Computed values

## AlIn₅ [Cmmm]
r²SCAN+SOC results
remark: doubtful
density of states within about 0.4 eV of the Fermi level: 0.451 states/eV per atom

## Zn₄CdMg₂O₇ [Cm], neutral F at an interstitial site, 28-atom cell
HSE12s results
calculated widest gap near the Fermi level: 2.582 eV
calculated gap between filled and empty levels: 0.446 eV
net spin moment of the cell: 1 μB
largest spin moment on one atom: 0.575 μB

## Ir₂Sc₄Si [R3̄m], (112̄0) surface, 11.3 Å film
HSE results
work function: 3.6 eV

## Ti4Mo3 [C2/m], (001) surface, 10.4 Å film
r²SCAN+SOC results
calculated band gap: 0.0 eV

## Cu₄SrBa₃O₈ [Cm]
r²SCAN results
remark: doubtful: it includes the strain energy of another functional's geometry
energy of mixing from SrCuO2 and BaCuO2 in the Cmcm structure: 11.33 meV/atom

## Co2PtNi [I4/mmm], (100) surface, 5.4 Å film
HSE12s results
calculated band gap: 0.0 eV

## ThCd2 [P6/mmm], (11-20) surface, 12.5 Å film
r²SCAN results
calculated band gap: 0.0 eV

## zinc-blende BP [F-43m], (110) surface, 19.2 Å film
PET-MAD-S 1.6 (machine-learned potential) results
surface energy: 2.1 J/m²

## Al₆AuLa₂Ge₄ [R3̄m]
GGA-PBEsol results
density of states within about 0.4 eV of the Fermi level: 0.298 states/eV per atom
shear modulus (Hill average): 44.88 GPa
Young's modulus (Hill average): 114.0 GPa
elastic constant C11: 146.4 GPa
elastic constant C12: 46.02 GPa
elastic constant C13: 54.36 GPa

## InWTi₂ [P4/mmm], neutral W-on-Ti antisite, 32-atom cell
r²SCAN results
mean outward shift of the defect site's first shell of neighbours: -0.010 Å
largest shift of a host atom: 0.022 Å

## Zn₂Zr₃Sc₂ [R3m], Zn-site Mg (next to 4 Sc, 3 Zn and 4 Zr), 1 in 8
GGA-PBEsol results
substitution energy: 0.8 eV

## Ni₅Ta₂ [Ibam], (110) surface, 11.0 Å film
r²SCAN results
work function: 4.5 eV